| Formula | Space group | System | Functional | Remark | Result |
|---|---|---|---|---|---|
| hydroxylated m-HfO2(-111) slab with 2.3 singly coordinated and 2.3 bridge-bonded OH groups per nm² of surface | - | surface Hf atom (bonded to 6 O, and to N of the adsorbate; 1.5 Å below the adsorbate-free surface's top heavy atom) beside intact adsorbed trimethyl(pyrrolidino)silane, 0.76 nm⁻² coverage | r2SCAN ΔSCF on r2SCAN+rVV10 geometries | its lab check passed, but had no case like this; less sure for a transition metal in a compound | Hf 4f7/2 core-level shift with respect to the substrate line 0.21 eV; Hf 4f7/2 core-level shift excluding final-state screening, relative to the same line of the substrate 0.20 eV; Hf 4f7/2 XPS shift due to final-state effects, measured from the substrate's own peak 0.01 eV |
| reaction IrCp(CO)* → Ir(CO)* + (Cp)* on Al/Ir-terminated IrAl(110) | - | - | harmonic transition-state theory on RPBE//rev-vdW-DF2 | - | lg(k_fwd/s⁻¹) at 200 °C 0.5; lg(k_fwd/s⁻¹) at 300 °C 2.7; lg(k_fwd/s⁻¹) at 400 °C 4.2; base-10 logarithm of the per-site reverse rate constant in s⁻¹ at 300 °C and unit coverages 8.5 |
| bare CoSi2(111) slab whose topmost trilayer is Si–Co–Si | - | N atom (bonded to 2 H and C, and to Si of the surface) of intact adsorbed aniline, 0.91 nm⁻² coverage | r2SCAN+rVV10 | - | bond length d(N-H) 1.02 Å; bond length d(N-C) 1.45 Å; bond length between adsorbate N and surface Si 1.99 Å; height z (z = 0 at the top heavy atom of the adsorbate-free surface) 1.9 Å |
| C11b MoSi2 (112)[1-10] symmetric tilt GB with Co on Mo sites | - | solute coverage of 1.22 nm⁻² | PBEsol + Landauer transport | the same calculation in r2SCAN missed its lab check on pure metals' clean boundaries; may not be converged; sensitive to the cell, as the crystal has few channels | excess specific resistance relative to the clean boundary 1.8 fΩ m²; specific resistance (resistance × area) 15.6 fΩ m²; average probability of electron reflection 69.2 %; Landauer–Büttiker conductance per unit area 0.04448 ×10¹⁵ S/m² |
| bare Cu(111) | - | reaction [C5H7O2]* + Hf(MeCp)2Me(OMe) → Me* + [C5H7O2]Hf(MeCp)2(OMe)* (Hf(MeCp)2Me(OMe) = methoxo(methyl)bis(methylcyclopentadienyl)hafnium) at a full inhibitor layer of acetylacetone (enol) (bound by Hacac → C5H7O2* + ½ H2; 2.7 per nm²), 1.48 nm² cell, gas at 10 Pa | transition-state theory on optB88-vdW//r2SCAN+rVV10 | not checked against measurements; from a constrained structure, not a true saddle; the true top may be higher; with estimated vibrations | Ea(from adsorbed state, 250 °C) in the Arrhenius rate law 0.88 eV; log10 of the surface reaction rate constant relative to the adsorbed state, k in s⁻¹, T = 250 °C 3.1; lg of the reactive collision probability at the surface at 250 °C -8.8 |
| single Mo atom on suspended pristine single-layer 1H-WSe2, 4% biaxial tension applied | - | at its final position after adsorption | r2SCAN+rVV10 | - | Bader partial charge of molybdenum 0.74 e; d_min(Mo–Se) 2.57 Å; d_min(Mo–W) 2.96 Å |
| amorphous InGaZnO_x (In/Ga/Zn molar ratio 2/1/2) | - | O atom (bonded to 2 In and 1 Ga; to 2 In, 1 Ga and 1 Zn without the defect; 3.05 Å from the defect) at interstitial H (charge -1; as a hydroxyl; nearest metals Zn at 2.5 Å, In at 2.6 Å, Ga at 2.6 Å, Zn at 2.6 Å and Zn at 2.7 Å) | HSE06 on r2SCAN geometries | such values missed their lab check; a learned potential made the glass; it may ionize in a larger cell; metals trap two of the electrons, and in HSE06 such forms are almost never as stable as charge +1 | ¹⁷O quadrupole coupling C_Q (eQV_zz/h) 4.64 MHz |
| elementary step SiHOC(CF3)(CHC(CF3)(O))* → SiH* + hfac* over Ir(111) | - | hfac: hexafluoroacetylacetonate | rev-vdW-DF2 | this method missed its lab check | activation barrier relative to the adsorbed reactant 0.63 eV |
| ZnO (P63mc) with I on 6.25% of the O sites (2.6×10²¹ cm⁻³) | - | periodic array of neutral dopants, at the undoped r2SCAN lattice, no spin-orbit coupling | HSE06 on r2SCAN geometries | not checked against measurements; the valence band edge is ill-defined | energy shift upon doping of the lowest component of the split valence band maximum -0.110 eV; spectral weight of the lowest VBM-derived level 41 %; Ev(doped) − Ev(undoped) for the second-lowest sublevel of the split edge 0.317 eV; weight of the second-lowest split VBM level in the spectral function 35 % |
| pair of neutral Sn and Os atoms in vacuum | - | lowest state found, impact parameter b = 0, vs. Ecm | scalar-relativistic LDA | not checked against measurements; lacks spin-orbit coupling, which matters here | internuclear separation at closest approach for E = 1 eV 1.881 Å; internuclear separation at closest approach for E = 3 eV 1.828 Å; internuclear separation at closest approach for E = 10 eV 1.697 Å; internuclear separation at closest approach for E = 30 eV 1.500 Å; internuclear separation at closest approach for E = 100 eV 1.236 Å |
| low-density a-InGaZnO4 (ρ = 5.24 g/cm³) | - | mean spectrum of 8 random O atoms, melt-quench model no. 2, without defects, 1 eV smearing, energy calibration from the experimental ZnO peak position | r2SCAN with a full core hole | not checked against measurements; a learned potential made the glass | O K-edge XANES peak cross-section (only peak) 1.14 Mb |
| gaseous EtCp | - | name: ethylcyclopentadienyl radical | ωB97X-D3(BJ) | - | ZPE correction 3.728 eV |
| coherent epitaxial film of Al0.25Ga0.75N on the (0001) surface of GaN | - | Ga atom (bonded to 1 H at 1.83 Å and 4 N at 1.97 to 2.03 Å; bonded to the added H; 6.1 Å into the GaN from the interface at the Ga face (0001) of GaN) at interstitial H (charge -1; 5.5 Å into the GaN from the interface at the Ga face (0001) of GaN) in a stack | r2SCAN ΔSCF on HSE06 geometries | atoms' shifts narrowly missed their lab check; one small model of the interface; the alloy is an ordered stand-in | ΔBE(Ga 2p) vs. the interior average of defect-free GaN -0.69 eV |
| rutile TaO2 | P4_2/mnm, No. 136 | relaxed using the r2SCAN functional | PBEsol + Boltzmann transport with a constant mean free path | the same calculation in r2SCAN missed its lab check; the lattice has imaginary phonons at 295 K in one or more functionals; so anisotropic that a polycrystal's value can lie far from the mean | low-field Hall coefficient R0 for H ∥ a at T = 295 K -2.03 ×10⁻¹⁰ m³/C; initial slope dρ_H/dB of the ordinary Hall resistivity at 295 K for B ∥ c (negative if electron-like) -0.927 ×10⁻¹⁰ m³/C; ordinary Hall effect (OHE) coefficient averaged over orientations at 295 K (weak field, negative for electrons) -1.66 ×10⁻¹⁰ m³/C |
| CrB4 | Immm | r2SCAN structure, axes a < b < c | PBEsol | the lattice has imaginary phonons at 295 K in one or more functionals | Sharvin conductance per unit area through the (111) plane 0.190 ×10¹⁵ S/m² |
| a-SiO2 slab with 4.1 surface OH per nm² | - | MoO2Cl2 adsorbed on a full inhibitor layer of (dimethylamino)trimethylsilane (bound by SiMe3(NMe2) + H* → SiC3H9* + C2H7N; 2.8 per nm²), less one molecule per cell,, cell footprint 1.45 nm² | transition-state theory on r2SCAN+rVV10 | not checked against measurements; one patch of a glass that a learned potential made; the slab has a lower form; with estimated vibrations | lg(k_des/s⁻¹), molecular desorption, T = 250 °C 12.3 |
| beta-SiC | - | B at the C position, lowest-energy configuration for each charge state | HSE06 | the spin is unsure; it may have changed its form; not checked against measurements | (+1/0) charge transition level above the VBM at -1% strain under uniaxial stress along [110], most favorable defect orientation 0.072 eV |
| gaseous PdF2 | - | name: palladium difluoride | binary-encounter-Bethe (BEB) theory on Hartree-Fock orbitals with an ωB97M-V threshold | not checked against measurements; Hartree-Fock's electronic state may differ from DFT's; a ground state's spin is unsure | 100 eV total electron ionisation (EI) cross-section 6.10 Å²; 200 eV total electron ionisation (EI) cross-section 5.64 Å²; 500 eV total electron ionisation (EI) cross-section 3.77 Å²; 1000 eV total electron ionisation (EI) cross-section 2.41 Å² |
| pyridine adsorbed on a free monolayer of WSe2 | - | non-dissociative adsorption, θ = 0.66 nm⁻² | HSE06-D3//r2SCAN+rVV10 | not checked against measurements | electronic adsorption energy ΔE_ads, exothermic negative -0.69 eV |
| electron-attachment-induced SH loss from gas-phase SnH3(SH) giving SnH3⁻ | - | - | PBE0-D3(BJ)//ωB97X-D3(BJ) | not checked against measurements | thermochemical threshold Eth(0 K) 1.24 eV |
| TiSi2 | Fddd, No. 70 | migration of the F interstitial, a < b < c setting, along [010], the slowest diffusion direction | PBEsol + harmonic transition-state theory on rescaled r2SCAN geometries and vibrations | not checked against measurements; most of the impurity would be trapped at vacancies, so a measured diffusivity would be lower | log₁₀[D(100 °C)/(m² s⁻¹)] -13.8; log₁₀[D(400 °C)/(m² s⁻¹)] -10.7; log₁₀[D(800 °C)/(m² s⁻¹)] -9.2; activation energy for diffusion from the Arrhenius slope at 400 °C 0.51 eV; common logarithm of the diffusion frequency factor D₀ in m²/s at 400 °C -6.8 |
| adlayer of RuCp on Ru/Si-terminated CsCl-type RuSi(110) | - | 1.7 nm² of surface per periodic cell | optB88-vdW//rev-vdW-DF2 | not checked against measurements | E_form per adsorbate (mean, 4.1 nm⁻², reference states Ru(s), CH4(g), H2(g)) 5.57 eV |
| missing O atom with S added, near the boundary of amorphous Al2O3 on amorphous InGaZnO4 | - | 2.0 Å into the a-Al2O3 from interface 1 | HSE06 | one site in one model | spin-only total magnetic moment of the supercell, charge state +2 0.00 μ_B; closest-neighbor bond length of the S atom, to O, charge state +2 1.659 Å; q_IAO(S), charge state +2 0.23 e |
| AbA-BcB-stacked bilayer of Janus WSSe (S-W-Se, bottom to top) on MoSe2 | - | stacking written from the bottom layer up, anion sites capitalized, lattice mismatch fully accommodated by strain | HSE06 on r2SCAN+rVV10 geometries | not checked against measurements | Ev(Γ) vs. top-surface vacuum level -4.933 eV; fraction of the VBM state localized on layer 1 from the bottom 47 %; fraction of the VBM state localized on layer 2 from the bottom 53 %; CBM energy at the K point referenced to the top-surface vacuum level -3.446 eV; CBM weight on layer 1 from the bottom 0.00 %; CBM weight on layer 2 from the bottom 100 % |